Calculated properties

Task: estimate the HSE06 result for an O vacancy close to the o-Hf$_{0.5}$Zr$_{0.5}$O$_{2}$(100)/a-SiO$_{2}$ heterointerface (1.8 Å into the orthorhombic Hf$_{0.5}$Zr$_{0.5}$O$_{2}$ layer from interface 1, coordinated by 2 Hf plus 1 Zr) (remark: one site in one model; a metastable level; this method missed its lab check).
Answer: vertical level above valence band of orthorhombic Hf0.5Zr0.5O2 (charge 0 to -1) 5.83 eV, E$_{rel}$ (q: 0 → -1, after the vertical transition) 0.58 eV, vertical level above valence band of orthorhombic Hf0.5Zr0.5O2 (charge -1 to 0) 4.27 eV, E$_{rel}$ (q: -1 → 0, after the vertical transition) 0.98 eV and configuration-coordinate difference ΔQ between the 0 and -1 charge states 2.7 amu^½ Å